First-principles data

| Crystal | System | Method | Remark | Net s spin on the atom (in its PAW sphere) [electrons] | Net p spin on the atom (in its PAW sphere) [electrons] | Net d spin on the atom (in its PAW sphere) [electrons] |
|---|---|---|---|---|---|---|
| a-InGaZnO4 (low density, 5.53 g/cc) | Zn atom (neighbours O at 1.87, 1.91 and 1.92 Å; H at 1.76 Å; nearest metal Zn at 2.81 Å; 1.76 Å from the defect) at interstitial H (charge 0; as H on metal; nearest metals Zn at 1.7 Å, Zn at 1.8 Å, Ga at 2.6 Å, Ga at 3.3 Å and Zn at 3.3 Å) | HSE06 on r2SCAN geometries | a learned potential made the glass; this form is never the stable one in HSE06 | -0.009 | 0.008 | 0.047 |